Task: estimate the RPBE on rescaled rev-vdW-DF2 geometries result for one S atom replacing one Si atom 4.4 Å under the Si-terminated (111) face of TiSi2 in the C54 structure (indexed with a < b < c) (remark: the same calculation in rev-vdW-DF2 missed its lab check on pure metals; the clean surface is partly reconstructed).
Answer: E_sub (S from H2S(g) − H2(g), Si to Si(s)) 0.59 eV

Q: What does ωB97X-D3(BJ) give for gaseous Sn(vinyl)4⁻ (doublet, anion of: tetravinyltin) (remark: the ion is at best metastable)?
A: The E_ZPE is 4.467 eV.

Task: estimate the DD-RSH-CAM result for a Sn-for-As substitution in As2Se3 (C2/m, no. 12) (4i Wyckoff site, 6 Se neighbours, mean distance 2.68 Å) (remark: a further charge may be stable; this method missed its lab check).
Answer: highest stable charge state 1 e and lowest value of q among the stable charge states -1 e

Q: What does HSE06-D3(BJ)//r2SCAN+rVV10 give for the reaction Si-H* + HfCp(OMe)3 → Si-OMe* + HfH(C5H5)(OMe)2 (HfCp(OMe)3 = (cyclopentadienyl)trimethoxohafnium) on Si(100) (2×1) reconstructed surface with every dimer atom capped by one H (simulation cell cross-section 1.18 nm²) (remark: r2SCAN+rVV10 missed its lab check on barriers; the saddle covers only part of the step)?
A: The activation energy from the adsorbed state is 0.69 eV and the ETS relative to the separated reactants is 0.00 eV.

Task: estimate the transition-state theory on r2SCAN+rVV10 result for HCOOH adsorbed on a-SiO2 with an OH site density of 4.1 sites/nm² (simulation cell cross-section 1.45 nm²) (remark: not checked against measurements; one patch of a glass that a learned potential made; the slab has a lower form).
Answer: molecular desorption activation energy from the local Arrhenius slope at 250 °C 0.81 eV, log10 of the frequency factor for molecular desorption in s⁻¹ at 250 °C 17.3, log10 of the rate constant for non-dissociative desorption in s⁻¹ at 150 °C 7.7, log10 of the rate constant for non-dissociative desorption in s⁻¹ at 250 °C 9.5, log10 of the rate constant for non-dissociative desorption in s⁻¹ at 350 °C 10.8 and log10 of the rate constant for non-dissociative desorption in s⁻¹ at 450 °C 11.6

Q: What does r2SCAN meta-GGA give for an O atom (bonded to 1 In, 1 Ga and 2 Zn; 2.68 Å from the defect) at interstitial H (charge -1; as H on metal; nearest metals Zn at 1.7 Å, In at 1.9 Å, Zn at 2.4 Å, In at 3.1 Å and Ga at 3.5 Å) in InGaZnO4 in the amorphous state (remark: not checked against measurements; a learned potential made the glass; usually not the lowest form at this charge; without the cell's charged background, about 0.2 eV higher per unit of positive charge; with the core hole its sign may differ)?
A: The initial-state ΔBE(O 1s) vs. the O mean in the defect-free film is -0.29 eV and the initial-state chemical shift of the O 1s XPS binding energy from the same atom's defect-free value is -0.30 eV.

Task: estimate the r2SCAN meta-GGA result for an O atom (neighbours In at 2.00 Å (which has 6 O), In at 2.09 Å (5 O), In at 2.10 Å (6 O); 3.38 Å from the defect) at an O vacancy holding one H (charge +1; as H on metal; the missing O was bonded to 2 In and 2 Zn; nearest metals In at 1.9 Å, Zn at 1.9 Å, In at 2.4 Å, Zn at 2.4 Å and Zn at 3.7 Å) in amorphous 2:1:3 indium-gallium-zinc oxide (remark: such values missed their lab check; a learned potential made the glass).
Answer: ¹⁷O quadrupolar coupling constant C_Q 5.04 MHz and EFG asymmetry parameter η 0.32

Q: What does PBEsol (partly with r2SCAN force constants) + T-matrix and Boltzmann transport give for a Ta-for-Hf substitution in baddeleyite-type HfO2 (charge state +1, free-carrier scattering neglected, defect concentration 1 × 10²⁰ cm⁻³) (remark: the same calculation in r2SCAN missed its lab check on dopants that give free carriers; the defect's scattering is probably a little low; the change in the bonds probably reaches beyond the atoms calculated; the host's anharmonic force constants fit less well than usual)?
A: The average defect scattering rate of 1.5 THz phonons from the force-constant difference alone is 0.20 ns⁻¹, the average defect scattering rate of 2 THz phonons from the force-constant difference alone is 0.71 ns⁻¹, the average defect scattering rate of 3 THz phonons from the force-constant difference alone is 4.4 ns⁻¹, the average defect scattering rate of 4 THz phonons from the force-constant difference alone is 9.5 ns⁻¹, the average defect scattering rate of 6 THz phonons from the force-constant difference alone is 14 ns⁻¹ and the average defect scattering rate of 8 THz phonons from the force-constant difference alone is 28 ns⁻¹.

Q: What does transition-state theory on rev-vdW-DF2//r2SCAN+rVV10 give for the reaction [CHO2]* + HfCl4 → Cl* + [CHO2]HfCl3 at a full inhibitor layer of HCOOH (bound by HCOOH + NH2* → CHO2* + NH3; 4.3 per nm²), less one molecule per cell, on amorphous Si3N4, surface groups: 4.3 NH2/nm² + 4.3 NH/nm² (10 Pa gas pressure, 1.16 nm² cell) (remark: not checked against measurements; an unconfirmed saddle; its edge-sharing tetrahedra may be unusually reactive; one patch of a glass that a learned potential made; the slab has a lower form; with estimated vibrations)?
A: The log10(r_net / s⁻¹) per site at 150 °C, competing reactions neglected is -1.8, the log10(r_net / s⁻¹) per site at 250 °C, competing reactions neglected is 0.0 and the log10(r_net / s⁻¹) per site at 350 °C, competing reactions neglected is -0.1.

Q: What does ωB97M-V/SMD//B3LYP-D4 with no outer waters and a literature proton hydration energy give for the aqueous equilibrium [LaF3(H2O)5] ⇌ [LaF3(OH)(H2O)3]⁻ + H2O + H⁺ (remark: this method missed its lab check; the method's mean absolute error on like measurements is 4.1 log units)?
A: The acid dissociation exponent at 25 °C is 13.2 and the standard reaction Gibbs energy at 25 °C is 75.6 kJ/mol.

Task: estimate the r2SCAN meta-GGA result for an O atom (bonded to 3 In and 1 Zn; 3.45 Å from the defect) at an O vacancy holding one H (charge +1; as H on metal; the missing O was bonded to 2 In and 1 Zn; nearest metals In at 2.0 Å, Zn at 2.1 Å, In at 2.2 Å, In at 3.1 Å and Zn at 3.7 Å) in amorphous In-Zn-O with In:Zn = 1:1 (remark: not checked against measurements; a learned potential made the glass; without the cell's charged background, about 0.2 eV higher per unit of positive charge; with the core hole its sign may differ).
Answer: initial-state ΔBE(O 1s) vs. the O mean in the defect-free film 0.59 eV and initial-state chemical shift of the O 1s XPS binding energy from the same atom's defect-free value 0.00 eV

Task: estimate the r2SCAN+rVV10 result for polar orthorhombic (Pca21) ZrO2 ((111) film at +3% biaxial strain).
Answer: mean BEC of Zr 5.37 e and mean BEC of O -2.69 e

Task: estimate the rev-vdW-DF2 result for the band of the bend of OH bonded to Ga (mixed with the bend of OH bonded to two Ga; the 3rd highest in wavenumber of 4 such; one mode per cell) on OH-covered β-Ga2O3(010) with 5.8 terminal OH nm⁻² and 5.8 bridging OH nm⁻² (supercell cross-section 1.4 nm²) (remark: such values missed their lab check in r2SCAN+rVV10).
Answer: harmonic frequency 868 1/cm

Q: What does one-shot HSE06 on r2SCAN+rVV10 orbitals and geometries give for an antipolar o-Hf0.5Zr0.5O2 (010) film (Pbca, freestanding, 6 cation layers thick) (orientation given for a 10.0 Å × 5.2 Å × 5.1 Å cell, alternating hafnium and zirconium planes, biaxial strain ε = +3%, bare surfaces) (remark: not checked against measurements; it may have no barrier to the lower form; only metastable)?
A: The surface energy (mean of both faces, relative to the equally strained crystal) is 1.32 J m⁻² and the total energy minus that of the strain-free bulk P21/c structure is 502.0 meV per cation.

Q: What does r2SCAN + Boltzmann transport with a constant relaxation time give for PbNbS2 (P63/mmc) (r2SCAN structure) (remark: this method missed its lab check on Hall coefficients for a constant mean free path; so anisotropic that a polycrystal's value can lie far from the mean)?
A: The initial slope dρ_H/dB of the ordinary Hall resistivity for B ∥ a at 295 K (negative if electron-like) is 2.71 ×10⁻¹⁰ m³/C, the ordinary part of the weak-field Hall coefficient at 295 K for H//c (RH < 0 if electron-like) is 1.46 ×10⁻¹⁰ m³/C and the orientation-averaged normal Hall coefficient at 295 K (low field, negative for n-type conduction) is 2.30 ×10⁻¹⁰ m³/C.

Task: estimate the ωB97X-D3(BJ) result for the protonolysis reaction Rh(CH2CHCH2)3 + CH3CH(CH3)OH → Rh(CH3CH(CH3)O)(CH2CHCH2)2 + CH3CHCH2 in the gas phase.
Answer: new Rh–O bond length in the first product 1.99 Å, MBO(Rh–O) for the new bond in the first product 0.61, first product's Hirshfeld charge on rhodium 0.44 e, length of the newly formed H–C bond in the second product 1.10 Å and MBO(H–C) for the new bond in the second product 0.96

Task: estimate the r2SCAN with HSE06 band edges result for an interstitial F atom in α-quartz GeO2 (P3121, no. 152) (at the chemical-potential limit giving the lowest formation energy, Δμ(F) = -2.43 eV (elemental reference)) (remark: a lower state may be missing; not checked against measurements).
Answer: charge-state +1 formation energy (EF at the VB maximum) 1.14 eV, charge-state 0 formation energy (EF at the VB maximum) 2.79 eV, charge-state -1 formation energy (EF at the VB maximum) 5.04 eV and formation energy ΔEf with the Fermi level at the center of the bandgap 2.30 eV

Task: estimate the HSE06 hybrid DFT result for V_O near the SiO2/Si0.5Ge0.5(001) interface, Si0.5Ge0.5 strained to Si (d = 2.7 Å from interface 1 into a-SiO2, local coordination 2 × Si) (remark: one site in one model; one charge is only metastable; this method missed its lab check; includes rebonding).
Answer: configuration coordinate displacement ΔQ for the +1/0 transition 12.2 amu^½ Å

Task: estimate the r2SCAN+rVV10//rev-vdW-DF2 result for dissociation of adsorbed AlH(CH3)Br into Al(CH3)Br* and H* on Al-terminated Al3Ta(110) (remark: the same calculation in rev-vdW-DF2 missed its lab check; the top lies below the separated reactants or products).
Answer: intrinsic activation energy of the surface step, from the adsorbed reactant 0.51 eV and transition-state energy relative to the gas-phase reactant -1.75 eV

Task: estimate the HISS + one-dimensional multiphonon theory with HSE06 coupling result for Fe on Al's site in α-Al2O3 (R-3c) (net spin 4 μB at charge -1 and 3 μB at charge -2) (remark: other routes probably dominate; depends on where the coupling is taken; such values missed their lab check badly, and real capture can be far faster).
Answer: electron trapping cross-section at 300 K, direct multiphonon mechanism, trap charge -1 before capture 3.7e-19 cm²

Q: What does PBEsol on r2SCAN geometries give for an extra Bi atom in organosilicate glass (SiCOH), CH2 bridge fraction 25% (charge state q = 0, lowest-energy site per supercell, averaged over supercells) (remark: not checked against measurements; the glass is a bond-switching model)?
A: The formation energy in the Bi-rich limit (bulk Bi reference) is 2.70 eV and the dissolution energy with respect to a free Bi atom is -0.20 eV.

Q: What does a collision-limit estimate on PBE0-D3(BJ) with Lindemann falloff give for the gas-phase reaction CH3NNH → CH3 + NHN (remark: not checked against measurements)?
A: The log10 of the upper-bound first-order rate constant (s⁻¹) at 300 °C under 100 Pa of N2 is -5.2.

Task: estimate the ωB97M-V/C-PCM//B3LYP-D4 result for the aqueous cleavage of the Si-Si bond of Si(SiH3)F2-SiH3 (a cluster model of silicon) by HF (6 further explicit waters, etchant at 1 mol/L, associative path) (remark: this method missed its lab check; B3LYP-D4 and ωB97M-V disagree, so the saddle may be misplaced).
Answer: effective activation Gibbs energy at 25 °C (maximum rise above the lowest preceding minimum, reactants included) 88.0 kJ/mol and log10 of the pseudo-first-order Eyring rate constant per bond in s⁻¹ at 25 °C and 1 mol/L etchant -2.6

Q: What does TASK give for an O vacancy near the interface of amorphous HfO2 on amorphous InGaZn4O7 (1.0 Å into the amorphous HfO2 from interface 1) (remark: one site in one model; shallow levels aren't counted; the defect moves or rebonds away from this site; a lower structure may be missing)?
A: The stable defect charge from VBM to CBM of amorphous InGaZn4O7 is 2 e.